First-principles data

Crystal, Space group, Case, Functional, Remark, Result, expt.
Al3PAs2, Cm, "neutral P_{i}, 36-atom cell", DFT-HSE06, -, calculated maximum bandgap in the neighbourhood of the Fermi energy 0.635 eV; calculated energy gap between occupied and unoccupied states 0.574 eV; total magnetic moment per cell 0.999 Bohr magnetons; largest local spin magnetic moment μ_spin 0.154 Bohr magnetons, -
TiCoF6, Fm-3m, -, DFT-r2SCAN, not the ground state, density of states within about 0.4 eV of the Fermi energy 0.493 states/eV per atom; spin polarization near E_F -100 %; largest local spin magnetic moment μ_spin 2.661 Bohr magnetons, -
MoWO6, P4mm, "Nb_{Mo}, 1 in 4", DFT-PBEsol, -, energy of substitution -0.9 eV, -
FeAlF5, Immm, "(100) surface, 5.4 Å film", DFT-PBE, -, surface energy σ 0.7 J/m2, -
SnVS4, P2/m, "Sb_{Sn}, 1 in 4", DFT-r2SCAN, not the ground state; doubtful: it includes the strain energy of another functional's geometry, energy of substitution 0.3 eV, -
Mg4Ge2SnSiN8, P1, -, DFT-PBE, -, electron effective mass 0.26 mₑ, -
Hg2SSe, P3m1, "(11-20) face, 10.6 Å film", PET-OMAD-S (machine-learned potential), -, surface energy σ 0.2 J/m2, -
chalcopyrite zinc germanium phosphide, I-42d, "(110) face, 5.8 Å film", DFT (LDA), -, EA 5.3 eV, ZnGeP2 (I-42d): electron affinity = 3.58 eV
Hf5Sc, P-62m, -, SevenNet-l3i5 (machine-learned potential), -, average volume per atom 23 Å3/atom, -
Al5GaSb5As, Pmm2, -, PET-MAD-S 1.6 (machine-learned potential), -, longitudinal acoustic velocity (polycrystalline average) 4.593 km/s; polycrystalline shear wave velocity 2.588 km/s; Θ_D (elastic) 281.4 K, -
BiRb3, P6_3/mmc, "neutral V_{Rb} (11-fold site), 24-atom cell, Rb-rich", PBE+D3(BJ), doubtful: it includes the strain energy of another functional's geometry, formation energy E_f 1.1 eV, -
SnSi2Ge3, I-4m2, "(100) face, 4.1 Å film, hydrogen-capped", DFT (LDA), -, EA 3.2 eV, -